DFT results

With PBE0-D3(BJ)//ωB97X-D3(BJ), we obtain for the gas-phase dissociative ionization e⁻ + TeH(NMe2) → TeH⁺ + NMe2 + 2 e⁻ (remark: not checked against measurements) a thermochemical threshold energy at 0 K of 10.64 eV.

With hybrid DFT (HSE06), we obtain for polar o-Hf$_{0.5}$Zr$_{0.5}$O$_{2}$ co-doped on the cation sublattice with In (6.25%) and Ta (6.25%) (stress-free, one Hf$_{14}$Zr$_{14}$In$_{2}$Ta$_{2}$O$_{64}$ SQS, monodomain, 1 = long axis, 3 = polarization direction with fluorite as the nonpolar reference) (remark: not checked against measurements) an elastic constant C11 of 334 GPa, an elastic constant C22 of 404 GPa, an elastic constant C33 of 395 GPa, an elastic constant C23 of 131 GPa, an elastic constant C13 of 93 GPa and an elastic constant C12 of 130 GPa.